compound & symmetry & case & method & remark & result \\
\hline
SiI$_3$CH$_3$(a) → CH$_3$(a) + SiI$_3$(a) on the copper (111) surface & - & - & optB88-vdW//rev-vdW-DF2 & not checked against measurements & reaction energy (each species adsorbed separately) 0.03 eV \\
β-Si$_3$N$_4$(0001) surface with 6.0 OH groups and 6.0 NH groups per nm² & - & etch step (*N)2(*NH)SiF + H2O(g) → (*N)(*NH)SiF(OH) + *NH (H2O breaking the Si-N back bond (to *N)), 1.50 nm² cell & r²SCAN+rVV10 & the surface is metastable, as it has a lower form & length of the new Si-O bond in the product 1.65 Å; length of the new N-H bond in the product 1.01 Å \\
wurtzite Al$_{0.75}$Sc$_{0.25}$N with 2.08% Mg on the cation sublattice and 2.08% O on the anion sublattice & - & stress-free, one quasi-random Al35Sc12MgN47O cell, uniform polarization reversal through the layered hexagonal structure & r²SCAN+rVV10 & - & spontaneous polarization (half the charge switched along c) 116.3 μC/cm²; mean travel of the anions relative to the cations 1.098 Å; effective charge of an anion over its travel -2.97 e \\
isolated Pt adatom on Pt(111) with 0.25 ML O & - & - & RPBE & not checked against measurements; the adatom is metastable, as it's lower once it enters or rearranges the surface; the added element's arrangement is assumed & hopping diffusion barrier in the easiest direction 0.747 eV \\
gas-phase reaction SiCpCl3 → SiCpCl2 + Cl & - & - & CCSD(T)//PBE0-D3(BJ) & - & bond dissociation enthalpy at 298 K 461.0 kJ/mol \\
4-layer stack of InSe in AbbA BccB CaaC AccA stacking & - & sites lettered from the bottom, anions in capitals & r²SCAN+rVV10 & - & lattice constant (fixed at the lone layer's) 4.005 Å \\
Si–Ge bond cleavage in SiH(GeH$_3$)(OH)-GeH$_3$ (a cluster model of SiGe) by F⁻ in aqueous solution & - & 3 further explicit waters, etchant at 1 mol/L, associative path & ωB97M-V/C-PCM//B3LYP-D4 & this method missed its lab check; ωB97M-V's barriers for Ge and SiGe are far above those from measured etch rates & Gibbs energy barrier at 25 °C (largest rise from the reactants or any minimum reached first) 32.2 kJ/mol; log10 of the Eyring rate per bond in s⁻¹ (25 °C, 1 mol/L of etchant) 7.1 \\
gaseous PCl2Br & - & - & PBE0-D3(BJ) & - & dipole moment 0.45 D; HOMO energy -8.08 eV; theoretical HOMO-LUMO gap 6.26 eV; zero-point energy 11.8 kJ/mol; standard entropy at 298 K 333 J/(mol K); harmonic wavenumber of the strongest infrared band 508 cm-1 \\
Co(CH$_2$CHCH$_2$)(CO)$_3$ on the Al/Co-terminated (110) surface of CoAl & - & - & RPBE//rev-vdW-DF2 & the same calculation in rev-vdW-DF2 missed its lab check & adsorption energy (negative if bound) 0.50 eV; formation energy (against Co(s), CH4(g), H2O(g) and H2(g)) 10.12 eV \\
gaseous [ZnCl(SMe)]2 & - & - & PBE0-D3(BJ) & - & Zn-Cl distance (centre to ligand) 2.117 Å; Zn-S distance (centre to ligand) 2.319 Å; intrinsic atomic orbital charge on the central Zn 1.29 e; Bader charge on the central Zn 1.00 e; distance between the two central atoms 2.905 Å \\
hydroxylated monoclinic ZrO$_2$(-111) facet bearing 4.5 bridging OH groups per square nanometer & - & tricarbonyl(trimethylenemethane)ruthenium adsorbed on a full inhibitor layer of butanal (bound by butanal + H* → C4H9O*; 3.0 per nm²), 1.33 nm² cell & optB88-vdW//r²SCAN+rVV10 & not checked against measurements & molecular adsorption energy (negative if bound) -0.75 eV \\
gas-phase dissociation Pd(allyl)(OH)⁺ → Pd(allyl)⁺ + OH & - & - & ωB97M-V//ωB97X-D3(BJ) & not checked against measurements & dissociation energy at 0 K 1.32 eV \\
monoclinic InGaZnO$_4$ & P2/m & complex of lithium replacing zinc and silicon replacing gallium, Ga and Zn ordered in rows, charge +1, spin 1/2, about C1 symmetry, nucleus: Zn with 4 O at 1.97 to 2.03 Å, 2.03 Å from the atom with the most spin & HSE06 & - & quadrupole coupling eQVzz/h of ⁶⁷Zn 13.4 MHz; field-gradient asymmetry η 0.45; net spin on the atom (in its Voronoi cell) -0.001 electrons; net s spin on the atom (in its PAW sphere) -0.003 electrons; net p spin on the atom (in its PAW sphere) -0.005 electrons; net d spin on the atom (in its PAW sphere) 0.007 electrons \\
surface decomposition of SiI$_4$* to SiI$_3$* + I* on the Si termination of NiSi$_2$(111) & - & - & RPBE//rev-vdW-DF2 & an adsorbate has partly split; the reactant is unbound in this method, so this means little; the top lies below the separated reactants or products & activation barrier from the adsorbed reactant -0.05 eV \\
gas-phase reaction BH2F → BHF + H & - & - & a collision-limit estimate on PBE0-D3(BJ) & not checked against measurements & log10 of an upper bound on the high-pressure rate constant in s⁻¹ (200 °C) -29.4; log10 of an upper bound on the high-pressure rate constant in s⁻¹ (300 °C) -21.3; log10 of an upper bound on the high-pressure rate constant in s⁻¹ (400 °C) -15.6 \\
amorphous InGaO_x (In/Ga = 1/2) & - & O atom (neighbours Ga at 1.82 Å (which has 4 O), Ga at 1.83 Å (4 O), In at 2.20 Å (4 O); 3.16 Å from the defect) at an O vacancy (charge +1; the missing O was bonded to 1 In and 2 Ga; nearest metals In at 2.1 Å, Ga at 2.3 Å, Ga at 2.4 Å, In at 3.1 Å and Ga at 3.5 Å) & r2SCAN & a learned potential made the glass; this form is never the stable one in HSE06 & net s spin on the atom (in its PAW sphere) 0.008 electrons; net p spin on the atom (in its PAW sphere) 0.044 electrons \\
Langmuir–Hinshelwood step cyclo[C(CHCH)CCCHCH](a) + O(a) → cyclo[C(CHC)CCCHCH](a) + OH(a) over Ru(10-15) & - & - & harmonic transition-state theory on rev-vdW-DF2 & this method missed its lab check on barriers & log10 of the forward rate constant in s⁻¹ (200 °C, per site at unit coverages) -0.5; log10 of the forward rate constant in s⁻¹ (300 °C, per site at unit coverages) 1.9; log10 of the forward rate constant in s⁻¹ (400 °C, per site at unit coverages) 3.6; log10 of the backward rate constant in s⁻¹ (300 °C, per site at unit coverages) 2.7 \\
the reaction BH3* + F* → BH2* + HF* on Ir(111) & - & - & rev-vdW-DF2 & - & B-H distance in the transition state (breaking bond) 2.53 Å; H-F distance in the transition state (forming bond) 1.33 Å; magnitude of the transition state's imaginary frequency (rigid slab) 908 cm-1; net Bader charge on the adsorbate in the transition state -0.13 e; zero-point correction to the forward barrier -0.11 eV \\
reaction Pt(CH3)2(cod)(g) + 1/3 Si3H8(g) → PtSi(s) + 5 C2H2(g) + 16/3 H2(g) & - & cod: 1,5-cyclooctadiene & CCSD(T) with measured sublimation enthalpies and rev-vdW-DF2's formation energy of the solid & - & reaction enthalpy at 298 K 8.91 eV \\
gas-phase dissociative ionization e⁻ + RuCp(SiH3)(CO) → RuCp(CO)⁺ + SiH3 + 2 e⁻ & - & - & ωB97M-V//ωB97X-D3(BJ) & not checked against measurements & thermochemical threshold energy at 0 K 9.86 eV \\
surface reaction CHC_ads → CH_ads + C$_{ads}$ over Rh(111) & - & - & RPBE//rev-vdW-DF2 & not checked against measurements & reaction energy (each species adsorbed separately) -0.42 eV \\
gaseous Ir(NMe2) & - & name: (dimethylamido)iridium & ωB97M-V//ωB97X-D3(BJ) & - & Ir 6s share of the orbital emptied by vertical ionization 59 %; Ir 5d share of the orbital emptied by vertical ionization 37 %; root-mean-square radius of the orbital emptied by vertical ionization 1.6 Å \\
gaseous C2F3Cl & - & name: chlorotrifluoroethylene & r²SCAN-D4//ωB97X-D3(BJ) & this method's mean absolute error is over its lab check's limit & vertical ionization energy 9.70 eV; adiabatic electron affinity 0.40 eV \\
NbS & P-6m2 & - & r²SCAN + SOC + Boltzmann transport & the same calculation in r2SCAN missed its lab check & phonon-limited resistivity at 673 K (along a) 56.6 μΩ cm; phonon-limited resistivity at 673 K (along c) 31.7 μΩ cm; phonon-limited resistivity at 673 K (averaged over directions) 44.9 μΩ cm \\